First-principles data

When Ga2STe2 (No. 44) (ε_biax = +1.5% in the (100) plane) is calculated with HLE17, the mh* (harmonic average over directions) is 0.649 m_0.